Q: What does transition-state theory with Eckart tunneling on PBE0-D3(BJ)//ωB97X-D3(BJ) give for the gas-phase reaction C6H5NH2 + Si(OCH3)(OSiH3)3 → Si(OH)(OSiH3)3 + C6H5NHCH3 (second reactant: a molecular model of a methoxy group; surface modeled: silica) (remark: not checked against measurements)?
A: The log10(k_∞/cm³ molecule⁻¹ s⁻¹) at 100 °C is -54.0, the log10(k_∞/cm³ molecule⁻¹ s⁻¹) at 200 °C is -46.1, the log10(k_∞/cm³ molecule⁻¹ s⁻¹) at 300 °C is -40.9 and the log10(k_∞/cm³ molecule⁻¹ s⁻¹) at 400 °C is -37.3.

Q: What does r2SCAN-D4//ωB97X-D3(BJ) give for the O-loss channel forming SeOCl₂⁻ in DEA to gaseous SeO₂Cl₂ (remark: not checked against measurements)?
A: The thermodynamic threshold energy at 0 K is -0.60 eV.

Task: estimate the PBE0-D3(BJ) result for the gas-phase reaction Ga(Me-amd) → Ga + Me-amd (Me-amd: N,N'-dimethylacetamidinato).
Answer: shortest Ga-N bond length to the leaving ligand in the reactant 2.115 Å, longest Ga-N(leaving ligand) distance in the reactant geometry 2.124 Å, total Mayer-Wiberg bond order to the leaving ligand 1.06, net Bader charge on the leaving group in the reactant -0.64 e and electronic dissociation energy to unrelaxed fragments 381 kJ mol⁻¹

Task: estimate the DD-RSH-CAM result for a Si_F center in rutile MgF₂ (space group P4₂/mnm) (remark: a charge may not be stable; the host's gap may be too wide).
Answer: trap level E_t − E_v (3+/2+) 8.91 eV, trap depth E_c − E_t (3+/2+) 5.29 eV, trap level E_t − E_v (2+/+) 9.12 eV and trap depth E_c − E_t (2+/+) 5.09 eV

Task: estimate the LAK ΔSCF on r2SCAN geometries result for an In atom (neighbours O at 2.04, 2.08, 2.09, 2.21 and 2.35 Å; nearest metal In at 3.12 Å; 2.43 Å from the defect) at an O vacancy (charge +2; the missing O was bonded to 2 In and 2 Zn; nearest metals Zn at 2.4 Å, In at 2.4 Å, In at 2.4 Å, Zn at 2.9 Å and Zn at 3.4 Å) in amorphous In-Ga-Zn oxide (In:Ga:Zn = 1:1:4) (remark: not checked against measurements; a learned potential made the glass; without the cell's charged background, about 0.2 eV higher per unit of positive charge).
Answer: E_B(In 3d) − ⟨E_B(In 3d, defect-free film)⟩ 0.23 eV

Q: What does HSE06 give for Bi on Ga's site in ZnInGaO4 (space group R3m) (with the pure elements as reservoirs) (remark: not checked against measurements)?
A: The formation energy (E_F = E_g/2) is 3.97 eV, the thermodynamically stable charge state at E_F = E_VBM + E_g/2 is 1 e, the formation energy (charge +2, Fermi level at VBM) is 1.24 eV, the formation energy (charge +1, Fermi level at VBM) is 2.45 eV and the formation energy (charge 0, Fermi level at VBM) is 4.00 eV.

Task: estimate the ωB97X-D3(BJ) result for gaseous C5F12⁺ (doublet, cation of: perfluoropentane).
Answer: lowest Hirshfeld spin population on a single C atom 0.05 and maximum Hirshfeld spin population on a single C atom 0.15

Q: What does HSE06 on r2SCAN geometries give for Ru dissolved interstitially in amorphous silicon nitride SiN:H with 20% H (ensemble mean over amorphous models, lowest-energy site in each) (remark: not checked against measurements; the glass is a bond-switching model)?
A: The trap level E_t − E_v (2+/+) is 1.51 eV, the trap level E_t − E_v (+/0) is 1.97 eV and the acceptor ionization energy (0/−) is 3.10 eV.

Q: What does PBE0-D3(BJ)//ωB97X-D3(BJ) give for gaseous Mo(OH)4 (name: tetrahydroxomolybdenum) (remark: not checked against measurements; a ground state's spin is unsure)?
A: The adiabatic electron affinity (AEA) is 0.71 eV and the anion VDE is 2.12 eV.

Task: estimate the ωB97M-V//ωB97X-D3(BJ) result for the gas-phase dissociation TaEtCl⁻ → TaCl + C2H5⁻ (remark: not checked against measurements; a ground state's spin is unsure).
Answer: reaction energy for dissociation at 0 K 4.18 eV

Task: estimate the r2SCAN-D4//ωB97X-D3(BJ) result for the gas-phase dissociation MnOCl → MnO + Cl (remark: not checked against measurements).
Answer: 0 K bond dissociation energy 3.53 eV

Q: What does r2SCAN give for an added hydrogen atom in amorphous Ti₃₇Al₂₇C₃₆ (before zero-point correction, for one supercell, atom in its lowest-energy position 1.83 Å, 1.94 Å and 1.99 Å from three nearby Ti atoms) (remark: not checked against measurements; a learned potential made the glass)?
A: The solution energy per atom at the most stable site relative to H₂ gas is -0.62 eV.